N penetration into Nb(110), 1.6 N atoms/nm², from its most stable site up to 2.15 Å deep to that 2.15 to 4.3 Å deep / rev-vdW-DF2 (remark: this method missed its lab check) / ZPE-uncorrected overall barrier 1.55 eV / ZPE(TS) − ZPE(IS) -0.03 eV / pre-exponential factor at 300 °C 8.4e+12 s⁻¹
(010) surface of fluorinated β-Ga$_{2}$O$_{3}$, 11.6 F atoms/nm², ligand transfer F* + SnCl4 → Cl* + SnFCl3, which hands Cl to a top Ga atom (originally bonded to 3 F and 2 O), 1.37 nm² cell / ωB97M-V//r2SCAN+rVV10 (remark: r2SCAN+rVV10 missed its lab check on barriers; a higher saddle may lie on the way; a lower path may exist; a more strongly bound state lies off this path; the barrier may be largely the molecule's release from another site; the surface is metastable, as it has a lower form) / overall energy barrier, desorption included (largest energy rise from any state to any later state) 1.47 eV
diffusion of subsurface B toward the Cu(110) surface, 1.8 B atoms/nm², from its most stable site up to 2.15 Å deep to that on the surface / rev-vdW-DF2 (remark: not checked against measurements; a host atom moved far off its site; the saddle leads to a state with a displaced host atom) / ZPE-uncorrected overall barrier 0.24 eV / ZPE(TS) − ZPE(IS) -0.02 eV / pre-exponential factor at 300 °C 6e+12 s⁻¹
O out-diffusion at the Si/Ti-terminated C54-TiSi$_{2}$(131) surface, axes a < b < c, the most weakly bound atom of an adsorbed layer of 5.4 O atoms/nm² (4 per cell), with the others left on the surface, from its most stable site 2.15 to 4.3 Å deep to that up to 2.15 Å deep / RPBE on rescaled rev-vdW-DF2 geometries (remark: not checked against measurements) / ZPE-uncorrected overall barrier 0.05 eV
diffusion of subsurface P toward the Rh(111) surface, 1.8 P atoms/nm², from its most stable site 2.15 to 4.3 Å deep to that on the surface / BEEF-vdW on rescaled rev-vdW-DF2 geometries (remark: not checked against measurements; the saddle leads to a state with a displaced host atom) / ZPE-uncorrected overall barrier 0.75 eV
fluorinated monoclinic ZrO2(001), with 7.5 bridging F per nm², etch step *ZrF2 + *O + HF(g) + HF(g) → *ZrF2-F + *O-H + HF(g) (HF splitting its H-F bond over ZrF2 and O, with a second HF as the proton's relay), 1.07 nm² cell / RPBE//r2SCAN+rVV10 (remark: not checked against measurements; no saddle was found; the barrier from the intact adsorbed state is unknown) / overall activation energy (maximum energy rise from any state to any later state, desorption included) 0.31 eV
outward migration of oxygen at the Co/Si-terminated (110) surface of CoSi$_{2}$, the most weakly bound atom of an adsorbed layer of 9.9 O atoms/nm² (8 per cell), with the others left on the surface, from its most stable site 2.15 to 4.3 Å deep to that up to 2.15 Å deep / RPBE on rescaled rev-vdW-DF2 geometries (remark: not checked against measurements) / ZPE-uncorrected overall barrier 0.67 eV
outward diffusion of O at the Ti(0001) surface, 1.9 O atoms/nm², from its most stable site up to 2.15 Å deep to that on the surface / rev-vdW-DF2 (remark: this method missed its lab check; magnetic, but relaxed without spin) / ZPE-uncorrected overall barrier 0.90 eV / ZPE(TS) − ZPE(IS) -0.04 eV / pre-exponential factor at 300 °C 1.1e+13 s⁻¹
InF$_{3}$ (01-12), ligand transfer F* + AlCl3 → Cl* + AlFCl2, which hands Cl to a top In atom (originally bonded to 6 F), 1.17 nm² cell / HSE06-D3(BJ)//r2SCAN+rVV10 (remark: r2SCAN+rVV10 missed its lab check on barriers; a higher saddle may lie on the way; a lower path may exist; a more strongly bound state lies off this path) / overall energy barrier, desorption included (largest energy rise from any state to any later state) 1.82 eV
α-cristobalite SiO$_{2}$(101) with 4.9 Q3 silanols (single Si-OH) per nm², reaction O-Ru(C5H5)* + N2H4 → O-Ru(NHNH2)* + CpH (co-reactant's ligand exchange; following O-H* + RuCp2 → O-Ru(C5H5)* + CpH; the grafted Ru is bonded to one O and one OH of the surface), 1.63 nm² cell / HSE06-D3(BJ)//r2SCAN+rVV10 (remark: r2SCAN+rVV10 missed its lab check on barriers; a spin crossing wasn't calculated; the path ends above the lowest product, and the step's own rise may be far lower) / overall activation energy, largest rise from any state to a later one, with desorption included 4.01 eV
GaN(0001) with three F for every four top Ga atoms, ligand transfer F* + SiHCl(CH3)2 → Cl* + SiHF(CH3)2, which hands Cl to a top Ga atom (originally bonded to 3 N and 3 F), 1.40 nm² cell / HSE06-D3(BJ)//r2SCAN+rVV10 (remark: r2SCAN+rVV10 missed its lab check on barriers; a barrierless path may exist; a higher saddle may lie on the way; a more strongly bound state lies off this path; other bonds change too; the polar slab has an unscreened field) / overall energy barrier, desorption included (largest energy rise from any state to any later state) 1.33 eV
(2×1)-reconstructed Ge(100) carrying one I on every dimer atom, etch step (*Ge)2(*GeI)GeI + Br(g) → (*Ge)2GeIBr + *GeI• (Br• breaking the Ge-Ge dimer bond), 1.28 nm² cell / rev-vdW-DF2//r2SCAN+rVV10 (remark: r2SCAN+rVV10 missed its lab check on barriers; a ligand bridges two atoms, which the equation doesn't show; its electronic state is in doubt; semilocal DFT tends to lower or remove radicals' barriers; the etchant has already bound at the start; the saddle may be that of another motion) / highest overall barrier between any state and a later state on the energy profile 0.36 eV
hydroxylated monoclinic-phase HfO$_{2}$ (-111), OH site density 2.3 per nm² terminal plus 2.3 per nm² bridging, reaction O-H* + (O)2Hf(NEtMe)2* → (O)3Hf(NEtMe)* + HNEtMe (later ligand exchange; following O-H* + Hf(NEtMe)4 → O-Hf(NEtMe)3* + HNEtMe and then O-H* + O-Hf(NEtMe)3* → (O)2Hf(NEtMe)2* + HNEtMe; the grafted Hf is bonded to three O of the surface), 1.31 nm² cell / r2SCAN+rVV10 (remark: this method missed its lab check on barriers; a lower path may exist; the path ends above the lowest product, and the step's own rise may be far lower) / overall activation energy, largest rise from any state to a later one, with desorption included 2.48 eV
inward diffusion of O at the ferromagnetic Co(0001) surface, the most weakly bound atom of an adsorbed layer of 4.2 O atoms/nm² (2 per cell), with the others left on the surface, from its most stable site up to 2.15 Å deep to that 2.15 to 4.3 Å deep / RPBE on rescaled rev-vdW-DF2 geometries (remark: not checked against measurements; a lower route may have been missed) / ZPE-uncorrected overall barrier 1.38 eV
H penetration into Mo(110), the most weakly bound atom of an adsorbed layer of 10.7 H atoms/nm² (6 per cell), with the others left on the surface, from its most stable site on the surface to that up to 2.15 Å deep / BEEF-vdW on rescaled rev-vdW-DF2 geometries (remark: not checked against measurements; the saddle leads to a state with another adatom moved) / ZPE-uncorrected overall barrier 1.08 eV
N diffusing inward at the Al-terminated γ-TiAl(110) surface, indices of the four-atom cell, the most weakly bound atom of an adsorbed layer of 4.4 N atoms/nm² (3 per cell), with the others left on the surface, from its most stable site on the surface to that up to 2.15 Å deep / BEEF-vdW on rescaled rev-vdW-DF2 geometries (remark: not checked against measurements; the shallow and deep sites lie at nearly one depth) / ZPE-uncorrected overall barrier 0.89 eV
Si(100)-(2×1) with one NH$_{2}$ and one H per dimer, all NH$_{2}$ on the same side of the dimer row, reaction N-H* + HfCl4 → N-HfCl3* + HCl (first ligand exchange), 1.18 nm² cell / HSE06-D3(BJ)//r2SCAN+rVV10 (remark: r2SCAN+rVV10 missed its lab check on barriers; a higher saddle may lie on the way; the path ends above the lowest product, and the step's own rise may be far lower) / overall activation energy, largest rise from any state to a later one, with desorption included 2.27 eV
inward diffusion of Si at the ferromagnetic Ni(100) surface, 1.8 Si atoms/nm², from its most stable site on the surface to that 2.15 to 4.3 Å deep / BEEF-vdW on rescaled rev-vdW-DF2 geometries (remark: not checked against measurements; the saddle leads to a state with a displaced host atom) / ZPE-uncorrected overall barrier 2.98 eV
outward migration of nitrogen at the Si/Ti-terminated (0001) surface of Ti$_{5}$Si$_{3}$, the most weakly bound atom of an adsorbed layer of 4.2 N atoms/nm² (2 per cell), with the others left on the surface, from its most stable site up to 2.15 Å deep to that on the surface / rev-vdW-DF2 (remark: not checked against measurements; a whole plane shifted sideways, so it may depend on the slab's size; a lower route may have been missed) / ZPE-uncorrected overall barrier 3.03 eV
β-Si$_{3}$N$_{4}$(0001) with NH$_{2}$ at 6.0 × 10¹⁴ cm⁻² and NH at 6.0 × 10¹⁴ cm⁻², reaction N-H* + Al(NMe2)3 → N-Al(NMe2)2* + HNMe2 (first ligand exchange), 1.50 nm² cell / rev-vdW-DF2//r2SCAN+rVV10 (remark: r2SCAN+rVV10 missed its lab check on barriers; the path ends above the lowest product, and the step's own rise may be far lower) / overall activation energy (maximum energy increase from any state to any later state, including desorption) 1.44 eV
outward diffusion of H at the Al-terminated NiAl(100) surface, the most weakly bound atom of an adsorbed layer of 10.6 H atoms/nm² (7 per cell), with the others left on the surface, from its most stable site up to 2.15 Å deep to that on the surface / BEEF-vdW on rescaled rev-vdW-DF2 geometries (remark: not checked against measurements) / ZPE-uncorrected overall barrier 0.07 eV